DFT results

We ran DFT-r2SCAN on Rb2InGe4As7 (Cm) and found that its bulk modulus is 20 GPa. We ran DFT-r2SCAN on Ta5W2 (R-3m) and found that its bulk modulus is 230 GPa.